Compound  Symmetry  System  Functional  Remark  Mean density of states in a window of roughly ±0.2 eV centred on EF [states/eV per atom]  Spin polarisation near the Fermi level [%]
hexagonal Mn₆SnBi  P6̄m2  ε_biax = -3% in the (112̄0) plane, all other strains zero  DFT (PBE)  doubtful  0.753  11.81